An O atom (neighbours Ga at 1.92 Å (which has 4 O), In at 2.23 Å (4 O), In at 2.23 Å (6 O); 3.18 Å from the defect) at an O vacancy with one H 3.8 Å away (charge 0; as H on metal; the missing O was bonded to 1 In and 2 Ga; the metals nearest to the vacant site are In at 1.5 Å, Ga at 1.8 Å, Zn at 2.3 Å, Ga at 2.8 Å and Zn at 3.7 Å) in amorphous mixed oxide of indium, gallium and zinc in the atomic proportions 1:2:1 was studied in HSE06 on r²SCAN geometries (remark: a learned potential made the glass; this form is never the stable one in HSE06), where its spin-up minus spin-down s-electron count in the atomic PAW sphere equals 0.005 electrons and its np↑ − np↓ within the atomic PAW sphere equals 0.086 electrons.